* orthorhombic SrMg₂Rh intermetallic (Cmcm), Ca dopant on a Mg site (Ca_Mg), 1 in 16: PBEsol ΔE_sub 0.27 eV
* CoCu2Al4 (C2/m): MACE-MPA-0 (machine-learned potential) G_H 37.78 GPa, VRH Young's modulus 102.2 GPa, VRH Poisson's ratio 0.353, polycrystalline P-wave velocity 5.664 km/s, polycrystalline shear wave velocity 2.701 km/s, Θ_D (elastic) 380.2 K
* orthorhombic SrMn₂SiGe (Cmcm): AM05 ΔH_f -0.31 eV atom⁻¹
* monoclinic Ti₂Te₃ (titanium telluride) (C2/m), (100) face, 12.0 Å film: HSE06 ionisation energy 4.65 eV
* rhombohedral Ti₅Al₂N₃ (titanium aluminum nitride) (R-3m), neutral antisite Al on the N sublattice (Al_N) (site 1 of 2), 40-atom cell: HSE06 DOS near E_F (about ±0.4 eV) 0.345 states/eV per atom
* cubic ScHf₆N₈ (scandium hafnium nitride) (Fm-3m), neutral antisite Sc on the Hf sublattice (Sc_Hf), 30-atom cell: HSE12s DOS near E_F (about ±0.4 eV) 0.125 states/eV per atom
* monoclinic Zn₄SbPN₆ (Cm): PBEsol average distance between P and its 4 nearest neighbours 1.674 angstrom, average distance between Sb and its 4 nearest neighbours 2.001 angstrom
* orthorhombic AgCu₇ intermetallic (Cmmm), neutral interstitial C (Cᵢ), 32-atom cell, Cu-rich: BEEF-vdW (remark: doubtful: it includes the strain energy of another functional's geometry) formation energy E_f 2.86 eV
* monoclinic Y₅S₆ (yttrium sulfide) (C2/m): PBEsol ΔH_f -2.20 eV atom⁻¹
* Heusler TaCo₂Al(110) surface, 6.2 Å film: HSE06 DOS near E_F (about ±0.2 eV) 0.313 states/eV per atom, spin polarization P close to the Fermi level 52.93 %, maximum local spin moment 1.549 Bohr magnetons
* CdMg3ZnO5 (P1): PBEsol (remark: doubtful) hole effective mass (harmonic mean over directions) 1.076 m_e
* tetragonal Zr₂TaRh intermetallic (P4/mmm), neutral antisite Zr on the Ta sublattice (Zr_Ta), 32-atom cell, from the pure elements: MACE-MPA-0 (machine-learned potential) formation energy E_f -0.02 eV